## SiMe3F adsorbed on Si(111), with one H on each top Si atom, coverage 0.87 per nm², intact
r2SCAN+rVV10 in VASP results
remark: not checked against measurements
adsorption energy (negative if bound): -0.26 eV